BEEF-vdW on rev-vdW-DF2 geometries run on bare (111)-oriented aluminum surface, ordered monolayer of the phosphonic acid C6H2F5O3P (R-PO(OH)2 → RPO3H* + ½ H2, R = pentafluorophenyl), packing density 3.63 molecules/nm², 2 per supercell (remark: not checked against measurements) finished: work function of the uncoated surface = 4.28 eV
r2SCAN+rVV10 on rev-vdW-DF2 geometries run on bare (111)-oriented iridium surface, ordered monolayer of the sulfonic acid C4H10O3S (R-SO3H → RSO3* + ½ H2, R = butyl), packing density 5.24 molecules/nm², 1 per supercell (remark: not checked against measurements) finished: work function of the uncoated surface = 5.64 eV
rev-vdW-DF2 run on unfunctionalized RuO2(110), ordered monolayer of the sulfonic acid C4H10O3S (R-SO3H → RSO3* + H*, R = butyl, H* on a surface anion), packing density 5.1 molecules/nm², 2 per supercell (remark: not checked against measurements; r2SCAN+rVV10's magnetism here may be an artefact) finished: work function of the uncoated surface = 5.68 eV
BEEF-vdW on rev-vdW-DF2 geometries run on bare Cu(110), ordered monolayer of the carboxylic acid C7H6O2 (R-COOH → RCOO* + ½ H2, R = phenyl), 4.46 molecules per nm², 2 per cell (remark: not checked against measurements) finished: work function of the uncoated surface = 4.66 eV
BEEF-vdW on rev-vdW-DF2 geometries run on bare (110)-oriented tantalum surface, ordered monolayer of the carboxylic acid C12H22O2 (R-COOH → RCOO* + ½ H2, R = undec-10-enyl), packing density 4.35 molecules/nm², 1 per supercell (remark: not checked against measurements) finished: work function of the uncoated surface = 5.01 eV
optB88-vdW on rev-vdW-DF2 geometries run on bare (111)-oriented rhodium surface, ordered monolayer of the carboxylic acid C13H23F3O2 (R-COOH → RCOO* + ½ H2, R = 12,12,12-trifluorododecyl), packing density 3.22 molecules/nm², 1 per supercell (remark: not checked against measurements; noisy by about 0.05 eV) finished: work function of the uncoated surface = 5.47 eV